Simulation summary

| crystal | space group | functional | remark | mixing enthalpy with respect to P-43m Cu3VTe4 and P-43m Ag3VTe4 [meV atom⁻¹] |
|---|---|---|---|---|
| Cu2AgVTe4 | P-42m | DFT (PBEsol) | doubtful: the cell and its end members may not have kept one structure | -4.536 |